HSE06 on r²SCAN geometries predicts that Mn on an interstitial site at the Frank sessile partial dislocation of interstitial type in Si in Fd-3m (Burgers vector 1/3⟨111⟩, line along ⟨110⟩, fault plane (111), core structure: 5/7 ring, with every atom fourfold, one defect per 15.4 Å of line) (remark: the same calculation in r2SCAN missed its lab check) has a binding energy to the dislocation (positive if they attract, charge +1) of 0.76 eV and a binding energy to the dislocation (positive if they attract, charge 0) of 1.01 eV.
LAK on r²SCAN geometries gives a Zn atom (neighbours O at 1.85, 1.87 and 2.02 Å; nearest metal Zn at 2.75 Å; 2.18 Å from the defect) at an O vacancy (charge +2; the missing O was bonded to 3 Zn; nearest metals Zn at 2.1 Å, Zn at 2.2 Å, Zn at 2.8 Å, Zn at 2.8 Å and Zn at 3.2 Å) in amorphous In-Zn oxide (In:Zn = 1:2) (remark: such values missed their lab check; a learned potential made the glass; the sign means little, as η is near 1) a quadrupole coupling C_Q of ⁶⁷Zn of 44.0 MHz and a field-gradient asymmetry η of 0.85.
r²SCAN+rVV10 gives a bilayer of α-In2Se3-type In2Te3 (fourfold side down) on α-In2Se3-type In2Te3 (fourfold side up) in AcBbA AbBcA stacking (sites lettered from the bottom, anions in capitals) (remark: not checked against measurements; a layer's own planes slip at some shifts, so it may keep its form only by symmetry) an energy relative to AcBbA BcCaB stacking of 103.32 meV per unit cell and an interlayer spacing between the facing atomic planes of 4.261 Å.
RPBE//rev-vdW-DF2 predicts that C2H6(ads) → 2 CH3(ads) on Rh(100) (remark: the reactant is unbound in this method, so this means little) has an activation barrier from the adsorbed reactant of 2.02 eV.
HISS gives Si_Al near the a-Al2O3/a-SiO2 interface (4.9 Å into the amorphous Al2O3 from interface 2, at a site bonded to 5 O) (remark: one site in one model; includes a wider rearrangement of the stack; involves a charge at which the stack's own anions bond to each other; the same calculation in HSE06 missed its lab check) an effective correlation energy U (charge +2) of -0.62 eV.
DD-r²SCAN predicts that a sulfur–tin defect pair (S_Ge–Sn_Ge) in diamond-cubic Ge in Fd-3m (in its lowest form at each charge) has a relaxation volume (charge +1, Fermi level at the valence band top) of 15.8 Å³, a relaxation volume (charge +1, Fermi level at the conduction band bottom) of 23.5 Å³, a slope of the formation energy with tensile biaxial strain in the (001) plane (charge +1, Fermi level at the valence band top) of -95 meV/%, a slope of the formation energy with tensile strain under uniaxial stress along [110] (charge +1, Fermi level at the valence band top, minimum over orientations) of -61 meV/% and a slope of the formation energy with tensile strain under uniaxial stress along [110] (charge +1, Fermi level at the valence band top, maximum over orientations) of -32 meV/%.
r²SCAN ΔSCF on r²SCAN+rVV10 geometries gives a W atom (in C10H24N3W; bonded to 3 N, and to 3 O of the surface) of the adsorbed product of the step O-H* + W(NtBu)2(NMe2)2 → O-W(NtBu)2(NMe2)* + HNMe2 on hydroxylated alpha-phase Al2O3 (0001) with 15.3 × 10¹⁴ bridging OH groups per cm² (coverage 0.73 per nm²) (remark: not checked against measurements; the product may have lower forms; less sure for a transition metal in a compound) a core-level W 4f7/2 binding-energy shift (relative to W bonded to 4 N in gaseous W(NtBu)2(NMe2)2) of -0.98 eV, an initial-state part of the W 4f7/2 shift (relative to W bonded to 4 N in gaseous W(NtBu)2(NMe2)2) of -0.26 eV and a final-state (screening) part of the W 4f7/2 shift (relative to W bonded to 4 N in gaseous W(NtBu)2(NMe2)2) of -0.72 eV.
PBE0-D3(BJ)//ωB97X-D3(BJ) predicts that the reactant complex of the gas-phase abstraction Ru(C2H5)Cp(CO)2 + O → Ru(C2H4)Cp(CO)2 + OH (triplet) (remark: not checked against measurements) has an enthalpy at 298 K relative to the separated reactants of -34.2 kJ/mol.
r²SCAN+rVV10//rev-vdW-DF2 predicts that dissociation of adsorbed Si2Cl6 into 2 SiCl3* on Si-terminated tetragonal MoSi2(112) precovered with 12.1 F atoms nm⁻² (1.24 nm² cell) (remark: the same calculation in rev-vdW-DF2 missed its lab check on clean surfaces' barriers; the surface itself rearranges; may include a further rebuilding of the surface; only an estimate, as no saddle converged) has an activation barrier from the adsorbed reactant of 3.06 eV and an energy of the transition state relative to the gas-phase reactant of 2.35 eV.
r²SCAN ΔSCF gives a Ti atom (bonded to 1 O at 2.01 Å and 6 N at 2.17 to 2.24 Å; bonded to the added O; 2.5 Å into the electrode from the electrode's outer plane that the polarization points away from) at interstitial O (2.6 Å into the electrode from the electrode's outer plane that the polarization points towards) in a stack of orthorhombic Hf0.5Zr0.5O2 slab between the (111) surfaces of two TiN electrodes (remark: atoms' shifts narrowly missed their lab check; one small model of the interface; a lower structure may be missing; the stack's own moments are left out) a core-level Ti 2p binding-energy shift (relative to the same atom without the defect) of 0.33 eV.
HSE06 on r²SCAN geometries predicts that an In atom (neighbours O at 2.05, 2.10, 2.15, 2.17, 2.18 and 2.47 Å; nearest metal Ga at 3.20 Å; 3.32 Å from the defect) at interstitial H (charge +1; as a hydroxyl; nearest metals Ga at 2.4 Å, In at 2.6 Å, Ga at 2.7 Å, Ga at 2.7 Å and In at 3.2 Å) in amorphous In-Ga-Zn-O (In:Ga:Zn = 3:2:1) (remark: such values missed their lab check, which had only other elements; a learned potential made the glass) has a quadrupole coupling C_Q of ¹¹⁵In of 248 MHz and a field-gradient asymmetry η of 0.20.
r²SCAN+rVV10 predicts that the ligand transfer F* + CCl4 → Cl* + CFCl3, which hands Cl to the added Al atom (originally bonded to 5 F) on α-AlF3(01-12) with an added AlF3 monomer (1.92 nm² cell) (remark: this method missed its lab check on barriers; a higher saddle may lie on the way; includes a rearrangement after desorption; the barrier may be largely the molecule's release from another site; the products lie above the transition state) has an overall barrier (largest rise from any state to a later one, desorption included) of 1.38 eV.
r²SCAN on r²SCAN+rVV10 geometries gives a surface Mo atom (bonded to 10 Mo, and to N of the adsorbate; 0.2 Å above the adsorbate-free surface's top heavy atom) beside intact adsorbed Mo(NMe2)4 on bare Mo(110) (coverage 0.89 per nm²) (remark: partly dissociated, with a bond stretched by over 18%) a Bader charge of Mo (ground state) of 0.34 e and a Bader charge of Mo (with the core hole, counting its charge) of -0.12 e.
RPBE//rev-vdW-DF2 gives the reaction Ti(CH3CH(CH2)O)* → Ti* + CH3CH(CH2)O* on Si/Ti-terminated C54-TiSi2(131) (axes a < b < c) an activation barrier from the adsorbed reactant of 0.99 eV.
PBEsol ΔSCF on r²SCAN geometries gives a W atom (bonded to 2 O at 2.08 to 2.11 Å and 8 W at 2.74 to 3.40 Å; 2.4 Å from the defect's centre; in the electrode's outer plane that the polarization points towards) at an O vacancy (2.1 Å into the orthorhombic Hf0.5Zr0.5O2 from the electrode's outer plane that the polarization points towards) in a stack of orthorhombic Hf0.5Zr0.5O2 capacitor with W(001) electrodes and 6.0 excess oxygen atoms per nm² (remark: atoms' shifts narrowly missed their lab check; one small model of the interface; the stack has a lower, rebuilt form) a core-level W 4f binding-energy shift (relative to the same atom without the defect) of -0.18 eV, an initial-state part of the W 4f shift (relative to the same atom without the defect) of -0.17 eV and a final-state (screening) part of the W 4f shift (relative to the same atom without the defect) of -0.01 eV.
rev-vdW-DF2 on r²SCAN+rVV10 geometries gives the reaction B-C + HBr → B-Br + H-C of one molecule with one B-C bond in amorphous SiBCN network in which 8% of the atoms are hydrogen (simulation cell Si28B24N54C8H10) (at one 1.55 Å bond picked as typical, with the attacked B bonded to 2 N and 1 C, and the leaving C to 2 B and 2 Si at angles of 99°, 111° and 118° to the bond) (remark: the same calculation in r2SCAN+rVV10 missed its lab check on reaction energies; the glass is a bond-switching model; this glass's gap and easiest reactions may be those of defects; the molecule splits at another bond first) a reaction energy (from the free gas and the empty glass, negative if favourable) of 0.86 eV.
HSE06 + one-dimensional multiphonon theory gives an iron–indium defect pair (Fe_Ga–In_Ga) in wurtzite GaN in P63mc (net spin 5 μB at charge 0 and 4 μB at charge -1, in a metastable form at charge -1) (remark: such values missed their lab check badly, and real capture can be far faster) a direct multiphonon capture cross-section at 300 K (electron capture at charge 0) of 2.7e-17 cm², a direct multiphonon capture cross-section at 150 K (electron capture at charge 0) of 4e-17 cm², a direct multiphonon capture cross-section at 450 K (electron capture at charge 0) of 2e-17 cm², a direct multiphonon capture coefficient at 300 K (electron capture at charge 0) of 6.9e-10 cm³/s and an activation energy of the capture cross-section near 300 K (electron capture at charge 0) of -0.02 eV.
ωB97M-V//ωB97X-D3(BJ) predicts that the gas-phase ligand exchange Ni(Me-amd)2 + BH3 → NiH(Me-amd) + BH2N(C(CH3)(NCH3))(CH3) (Me-amd: N,N'-dimethylacetamidinate) (remark: not checked against measurements) has a reaction enthalpy at 298 K of -3.7 kJ/mol, a Gibbs energy of reaction at 100 °C and 1 bar of -27.9 kJ/mol, a Gibbs energy of reaction at 200 °C and 1 bar of -35.2 kJ/mol, a Gibbs energy of reaction at 300 °C and 1 bar of -42.7 kJ/mol and a Gibbs energy of reaction at 400 °C and 1 bar of -50.3 kJ/mol.
LAK on r²SCAN geometries gives a Ga atom (neighbours O at 1.93, 2.01, 2.05, 2.09 and 2.28 Å; H at 1.54 Å; nearest metal Ga at 3.02 Å; 1.54 Å from the defect) at interstitial H (charge -1; as H on metal; nearest metals Ga at 1.5 Å, Ga at 2.5 Å, Ga at 2.7 Å, In at 2.9 Å and In at 3.2 Å) in amorphous In-Ga-Zn-O (In:Ga:Zn = 2:3:1) (remark: such values missed their lab check; a learned potential made the glass; usually not the lowest form at this charge) a quadrupole coupling C_Q of ⁷¹Ga of -34.7 MHz and a field-gradient asymmetry η of 0.73.
BEEF-vdW on rev-vdW-DF2 geometries predicts that an ordered monolayer of the phosphonic acid C8H19O3P (R-PO(OH)2 → RPO3H* + ½ H2, R = octyl) on bare Ti(0001) substrate (3.37 molecules per nm², 1 per cell) (remark: not checked against measurements; r2SCAN+rVV10's magnetism here may be an artefact; a packing that reacted further is lower, so the layer may not last; without spin, though the layer may be magnetic) has a reaction energy per molecule (from the uncoated surface and the gas, negative if favourable) of -3.96 eV.
PBE0-D3(BJ)/SMD//B3LYP-D4 gives Si-C scission in SiF3-C2H5 by H3O⁺-mediated hydrolysis in water, modelling a low-k film before or after plasma exposure (3 further explicit waters, etchant at 1 mol/L, associative path) (remark: this method missed its lab check; the change with temperature is unreliable; probably too high, as the hydronium must stay beside the bond) a log10 of the Eyring rate per bond in s⁻¹ (80 °C, 1 mol/L of etchant) of -14.9 and a log10 of the Eyring rate per bond in s⁻¹ (160 °C, 1 mol/L of etchant) of -11.8.
B3LYP-D4/C-PCM gives the intermediate minimum along the reaction coordinate for Zn–Se scission by HBr in the water-solvated ZnSe model cluster Zn(OH)(H2O)2-SeH (3 further explicit waters, etchant at 1 mol/L, its parts already together, a path on which the metal first binds the new group; at this point: with the bond whole and a new group other than water on the metal) a Zn-Se distance (bond to the leaving group) of 2.420 Å, a Zn-Br distance (new bond) of 2.431 Å and an angle between the new bond and the bond to the leaving group of 126 degrees.
LAK on r²SCAN geometries gives a Zn atom (neighbours O at 1.91, 1.96 and 2.04 Å; H at 1.72 Å; nearest metal Zn at 2.76 Å; 1.72 Å from the defect) at an O vacancy holding two H (charge 0; as two H on metals; the missing O was bonded to 1 In, 1 Ga and 2 Zn; nearest metals Zn at 1.9 Å, Zn at 2.0 Å, In at 2.2 Å, Ga at 2.3 Å and Ga at 3.6 Å) in amorphous In-Ga-Zn oxide (In:Ga:Zn = 1:4:1) (remark: such values missed their lab check; a learned potential made the glass; includes a lasting rearrangement of the glass) a quadrupole coupling C_Q of ⁶⁷Zn of -21.2 MHz and a field-gradient asymmetry η of 0.80.
HSE06 on r²SCAN geometries gives Sb-doped GaN (P63mc, 2.78% of N sites substituted, 1.2×10²¹ cm⁻³) (periodic array of neutral dopants, at the undoped r2SCAN lattice, no spin-orbit coupling) (remark: not checked against measurements) a number of free carriers per dopant in the host's bands of 0.00 and a calculated band gap of the undoped host of 3.199 eV.
harmonic transition-state theory on RPBE//rev-vdW-DF2 predicts that Si3H8(ads) → SiH3SiH2(ads) + SiH3(ads) on Mo3Si(110) (Si termination, F precoverage 14.8 nm⁻²) (1.35 nm² cell) (remark: the layer has a lower arrangement that the search missed; the surface itself rearranges; counts from the reactant's rearranged layer; the top may be too high, as its layer is in a higher form than the reactant's; may include a further rebuilding of the surface; the barrier may be too low, as DFT didn't follow the whole path; an earlier saddle may be higher) has a log10 of the reaction probability per collision from the gas (300 °C, if the layer doesn't block it) of -47.9.
r²SCAN+rVV10 predicts that a tantalum substitutional on germanium (Ta_Ge) in Ge4 S1 Se3 in P-1 (an ordered alloy, on the 2i site with 1 S + 2 Se neighbours at a mean 2.53 Å) has a distance from the Ta atom to its nearest neighbour, S (charge 0) of 2.49 Å, a displacement of the Ta atom from the lattice site (charge 0) of 0.79 Å, a distance from the Ta atom to its nearest neighbour, S (charge -1) of 2.48 Å, a displacement of the Ta atom from the lattice site (charge -1) of 0.79 Å, a distance from the Ta atom to its nearest neighbour, S (charge -2) of 2.48 Å and a displacement of the Ta atom from the lattice site (charge -2) of 0.82 Å.
harmonic transition-state theory on r²SCAN+rVV10//rev-vdW-DF2 predicts that SiH3Cl(ads) → SiH2Cl(ads) + H(ads) on TaSi2(10-12) (Si termination, Br precoverage 7.9 nm⁻²) (1.53 nm² cell) (remark: the same calculation in rev-vdW-DF2 missed its lab check on clean surfaces' barriers; the surface itself rearranges; the layer rearranges into a higher form than its reference, and a lower one may exist; an adsorbed state may be short-lived; the layer has a lower arrangement that the search missed; may include a further rebuilding of the surface) has a log10 of the backward rate constant in s⁻¹ (300 °C, per site at unit coverages) of 4.0.
a mean-field microkinetic model on r²SCAN+rVV10//rev-vdW-DF2 (worse than guessing on published processes) predicts that tungsten thermal ALD on the W(110) surface by alternating W(CO)6 and CH3OH pulses (doses: 10 Pa for 2 s then 100 Pa for 10 s, with 5 s purges) (remark: this model missed its lab check; the model has no sink for the precursor's carbon, so any that stays limits growth; saturation is unsure, as dense layers rebuild the surface; no growth of W, with solid C favoured; that may be false, as this functional puts deposition too far uphill) has a net W growth per cycle (100 °C) of 0.00 atoms/nm², a net W growth per cycle (200 °C) of 0.00 atoms/nm², a net W growth per cycle (300 °C) of 0.00 atoms/nm² and a net W growth per cycle (400 °C) of 0.00 atoms/nm².
r2SCAN predicts that an O atom (bonded to 2 In and 2 Zn; 3.42 Å from the defect) at an O vacancy holding two H (charge 0; as two H on metals; the missing O was bonded to 2 In and 1 Zn; nearest metals Zn at 1.9 Å, In at 2.2 Å, In at 2.4 Å, Zn at 3.2 Å and In at 3.4 Å) in amorphous In-Zn oxide (In:Zn = 5:1) (remark: such values missed their lab check; a learned potential made the glass; the structure isn't a minimum in HSE06) has a quadrupole coupling C_Q of ¹⁷O of 3.53 MHz and a field-gradient asymmetry η of 0.14.
rev-vdW-DF2 predicts that Ru(Me-amd)2(CO)2 adsorbed on Ru(10-15) precovered with 5.9 CH3 per nm² (1.69 nm² cell, Me-amd: N,N'-dimethylacetamidinate) (remark: the layer rearranges into a higher form than its reference, and a lower one may exist; the search may have missed a lower arrangement of the layer) has a C-C bond length within the adsorbate of 1.51 Å, a longest Ru-C bond length within the adsorbate of 1.97 Å and a longest C-O bond length within the adsorbate of 1.25 Å.
HSE06 predicts that a silicon vacancy near the interface of HfO2/SiO2 on the (110) surface of Si (2.8 Å into the Si from interface 1, the upper (110) face of Si against SiO2, at a site bonded to 4 Si) (remark: one site in one model; includes a wider rearrangement of the stack; not converged with the cell's size; this method missed its lab check) has an effective correlation energy U (charge +1) of -0.36 eV.
HSE06 on r²SCAN+rVV10 geometries predicts that monoclinic (P21/c) ZrO2 with La on 6.25% of the cation sites and compensating vacancies on 1.56% of the O sites (clamped to the polar phase's (001) plane at -2% biaxial strain, in its own lowest orientation, one quasi-random Zr30La2O63 cell) (remark: not checked against measurements) has an energy relative to the polar Pca21 film of -20.9 meV per formula unit.